the reaction CH3CHCH2N(CH3)CH3* → CH3N(CH3)CH2CHCH2* + H* on Al-terminated θ-CuAl2(001) by harmonic transition-state theory on RPBE//rev-vdW-DF2 → log10 of the forward rate coefficient in s⁻¹ at 200 °C -2.0, log10 of the forward rate coefficient in s⁻¹ at 300 °C 0.6, log10 of the forward rate coefficient in s⁻¹ at 400 °C 2.5, 300 °C reverse rate constant per site at unit coverages, log10(k/s⁻¹) 4.2
Pca2₁ ZrO₂ with 6.25% Ti on the cation sites, ε = +1% (biaxial), (111) film, Zr₃₀Ti₂O₆₄ SQS supercell, uniform P reversal, spacer and polar layers trading places by HSE06 on r2SCAN+rVV10 geometries → calculated band gap Eg (at the transition state) 4.94 eV
hydroxylated HfO₂ (monoclinic) (1̄11), 2.3 terminal + 2.3 bridging OH/nm^2, reaction O-Hf(NMe2)3* + H2O → O-Hf(NMe2)2(OH)* + HNMe2 (co-reactant's ligand exchange; following O-H* + Hf(NMe2)4 → O-Hf(NMe2)3* + HNMe2; the grafted Hf is bonded to two O of the surface), periodic surface cell, 1.31 nm² by rev-vdW-DF2//r2SCAN+rVV10 (remark: r2SCAN+rVV10 missed its lab check on barriers; the barrier may be largely the molecule's release from another site) → activation energy from the adsorbed state 1.36 eV, ETS relative to separated reactants 0.18 eV, Eb,rev referenced to the adsorbed products 1.04 eV
bare W(110) surface, reaction HfCp(NMe2)3 → Hf(C5H5)(NMe2)2* + NMe2* (HfCp(NMe2)3 = (cyclopentadienyl)tris(dimethylamido)hafnium) at a full inhibitor layer of acetic acid (bound by AcOH → C2H3O2* + ½ H2; 7.4 per nm²), less one molecule per cell,, simulation cell cross-section 1.48 nm² by rev-vdW-DF2//r2SCAN+rVV10 (remark: not checked against measurements; from a constrained structure, not a true saddle; the inhibitors move aside, over an unknown barrier) → ETS relative to the separated reactants 4.92 eV, activation barrier from the adsorbed state 5.34 eV, ΔETS, inhibited minus uninhibited surface, each at its best site 7.30 eV
amorphous InGaZnO4 (cooled at 3 K/ps), Ga atom (neighbours O at 1.81, 1.82, 1.88 and 1.92 Å; nearest metal Zn at 3.05 Å; 2.86 Å from the defect) at interstitial H (charge +1; as a hydroxyl; nearest metals Zn at 2.5 Å, In at 2.6 Å, Ga at 2.9 Å, Zn at 2.9 Å and Zn at 3.1 Å) by r2SCAN ΔSCF (remark: not checked against measurements; a learned potential made the glass; includes a lasting rearrangement of the glass; without the cell's charged background, about 0.2 eV higher per unit of positive charge) → Ga 2p binding energy relative to the average for gallium in the defect-free film 0.05 eV
random zinc-blende InP0.75As0.25 alloy by r²SCAN → a0 5.957 angstrom, average As-In nearest-neighbor distance 2.628 angstrom, average In-P nearest-neighbor distance 2.564 angstrom
gas-phase reaction Sc(Me-amd)3 → Sc(Me-amd)2(CH3) + CH3NCNCH3, Me-amd: N,N'-dimethylacetamidinate by transition-state theory on ωB97M-V//PBE0-D3(BJ) with Lindemann falloff (remark: this method missed its lab check on main-group rates; the saddle lies below the separated products; a bond opens before this saddle, over an unknown barrier) → log₁₀ kub (s⁻¹), upper bound at T = 300 °C and p(N₂) = 100 Pa -9.4
bare TiN(100), C atom (bonded to H, C and S, and to Ti of the surface; one of 2 alike) of intact adsorbed thiophene, coverage 0.86 per nm² by r2SCAN on r2SCAN+rVV10 geometries → ground-state QTAIM charge of C -0.36 e, Bader charge of C with the core hole (hole charge included) -1.10 e, extra electrons in the adsorbate's Bader volumes with the core hole relative to the ground state (overestimate of charge transfer) 0.64
4H-silicon carbide, Al dopant on a Si site (AlSi), 4H host, 0 charge state, spin-1/2 center at the silicon h site, symmetry close to C1 by HSE06 (remark: the cell is far too small for this state; sensitive to the k-mesh) → total aluminum spin population 0.01 electrons, total carbon spin population 0.97 electrons, total silicon spin population 0.02 electrons
an isolated pair of neutral Ca and Ge atoms, lowest electronic state found, relative to the separate atoms by scalar-relativistic ωB97M-V (remark: not checked against measurements) → interaction energy at a separation of 0.2 Å 11712.6 eV, interaction energy at a separation of 0.25 Å 7138.6 eV, interaction energy at a separation of 0.3 Å 4619.1 eV, interaction energy at a separation of 0.35 Å 3160.1 eV, interaction energy at a separation of 0.4 Å 2265.0 eV, interaction energy at a separation of 0.45 Å 1650.1 eV
carbon-doped oxide (SiCOH) with one CH3 for every three Si (amorphous Si₃₀C₁₀O₅₅H₃₀ model), one Cl2 molecule, single-cell bottleneck, center-to-nearest-atom distance 1.67 Å in the pristine glass, closest approach 2.56 Å between Cl and H, evaluated at the transition state by r2SCAN+rVV10 (remark: the glass is a bond-switching model; the top is approximate, as no saddle converged) → highest harmonic frequency of the guest (host atoms fixed) 540 cm⁻¹, 2nd highest harmonic frequency of the guest (host atoms fixed) 130 cm⁻¹, harmonic wavenumber ν̃ of the 3rd highest guest mode in a rigid glass matrix 110 cm⁻¹, harmonic vibrational frequency of the guest's 4th highest mode with the glass atoms frozen 80 cm⁻¹, harmonic vibrational frequency of the guest's 5th highest mode with the glass atoms frozen 50 cm⁻¹
polar orthorhombic (Pca21) ZrO2 with Ge on 3.12% of the cation sites and uncompensated vacancies on 1.56% of the O sites, stress-free, one quasi-random Zr31GeO63 cell, uniform polarization reversal with oxygen crossing the cation planes, through Pbcm by LDA (remark: not checked against measurements) → energy barrier to polarisation reversal, ΔEb 125.3 meV per formula unit, end-point energy difference of the switching path (final minus initial) at fixed dopant arrangement -0.1 meV per formula unit, spontaneous polarization Ps (half the switched charge along c) 67.5 μC/cm²
SiH₃CH₃* → SiH₂CH₃* + H* step on ruthenium/silicon-terminated CsCl-type RuSi(110) by r2SCAN+rVV10//rev-vdW-DF2 (remark: the same calculation in rev-vdW-DF2 missed its lab check; it probably has a faster way to split) → transition-state energy relative to the adsorbed reactant 0.45 eV, transition-state energy relative to the gas-phase reactant -1.41 eV
amorphous In-Zn oxide (In:Zn = 2:1), O atom (bonded to 3 In and 1 Zn; 3.53 Å from the defect) at interstitial H (charge +1; as a hydroxyl; nearest metals Zn at 2.3 Å, In at 2.6 Å, In at 2.6 Å, Zn at 2.6 Å and In at 2.9 Å) by r²SCAN (remark: such values missed their lab check; a learned potential made the glass) → ¹⁷O C_Q 2.44 MHz, EFG tensor asymmetry 0.51
gas-phase dissociation Nb(NtBu)H2 → Nb(NtBu)H + H by CCSD(T)//ωB97X-D3(BJ) (remark: not checked against measurements; some of this molecule's thresholds have a large triples correction) → D_0 3.02 eV
amorphous Ta₂O₅ with 4.7×10¹⁴ OH/cm², reaction O-H* + Ta(NMe2)5 → O-Ta(NMe2)4* + HNMe2 (first ligand exchange), periodic surface cell, 1.27 nm² by ωB97M-V//r2SCAN+rVV10 (remark: r2SCAN+rVV10 missed its lab check on barriers; no saddle was found; one patch of a glass that a learned potential made; the barrier from the intact adsorbed state is unknown) → energetic span δE, max(Ej − Ei) with state j after state i, desorption included 1.05 eV
the reaction CH3C(CH)(CH3)NH2* → CH3C(C)(CH3)NH2* + H* on Mo(110) by RPBE//rev-vdW-DF2 (remark: not checked against measurements) → surface reaction energy ΔE, each adsorbate in its own cell -0.54 eV
hybrid organosilica glass (SiCOH) with CH₂ substituted for one in four bridging oxygens (simulation cell Si₃₂C₁₆O₄₈H₃₂), one HF molecule, energetically preferred site in one glass model, centered 2.26 Å from the nearest atom of the unperturbed network, closest approach H–O at 1.65 Å by rev-vdW-DF2 on r2SCAN+rVV10 geometries (remark: not checked against measurements; the glass is a bond-switching model) → dissolution energy (referenced to the free gas, negative if favorable) -0.56 eV
amorphous In-Ga-Zn oxide (In:Ga:Zn = 3:1:1), Zn atom (bonded to 4 O; 2.35 Å from the defect) at interstitial H (charge -1; as a hydroxyl; nearest metals Zn at 2.3 Å, Zn at 2.5 Å, In at 2.5 Å, In at 2.8 Å and Ga at 3.0 Å) by r²SCAN (remark: not checked against measurements; a learned potential made the glass; metals trap two of the electrons, and in HSE06 such forms are almost never as stable as charge +1; includes a lasting rearrangement of the glass; without the cell's charged background, about 0.2 eV higher per unit of positive charge; with the core hole its sign may differ) → initial-state contribution to the Zn 1s binding energy shift from the average over Zn atoms in the defect-free film 0.30 eV, Zn 1s binding energy shift without final-state effects, relative to the same atom in the absence of the defect 0.46 eV
SiH₃SiHSiH₃ adsorbed on the Co/Si termination of CoSi(100) by optB88-vdW//rev-vdW-DF2 (remark: the same calculation in rev-vdW-DF2 missed its lab check) → energy of formation from SiH₄(g) and H₂(g) -3.07 eV
bond-breaking step CH₃CH₂OH* → CH₃CHOH* + hydrogen adatom on rhodium (111) with a preadsorbed CO density of 9.9 nm⁻², cell cross-section 1.01 nm^2 by harmonic transition-state theory on r2SCAN+rVV10//rev-vdW-DF2 (remark: the same calculation in rev-vdW-DF2 missed its lab check on clean surfaces' barriers; the barrier may be too high, as the path starts above the reactants' lowest state; the barrier may be too low, as DFT didn't follow the whole path; any barrier to entering the layer is left out; the slab's lower magnetic state isn't used) → log10 of the reactive sticking probability at 300 °C, assuming no blocking by the layer -1.4
gaseous NiCpH⁺, rearranged, cation of: (cyclopentadienyl)hydridonickel by ωB97M-V//ωB97X-D3(BJ) → ground state multiplicity M 2
gaseous BrF3 by PBE0-D3(BJ) → shortest centre–ligand Br–F bond length 1.720 angstrom, maximum Br-F distance between the central atom and its ligands 1.810 angstrom, IAO charge on the central Br 1.46 e, QTAIM charge on the central Br 1.61 e
the reaction Cu(cyclo[CH2CH2CHCHCH2CHCHCH])* → Cu* + cyclo[CH2CH2CHCHCH2CHCHCH]* on Cu(111) by rev-vdW-DF2 (remark: DFT didn't follow the whole path) → Cu-C bond length in the transition state (breaking bond) 2.46 angstrom, ν_imag of the transition state (magnitude, slab frozen) 57 cm⁻¹, Q_ads^TS (Bader, net) -0.23 e, ZPE(TS) − ZPE(reactant state) -0.07 eV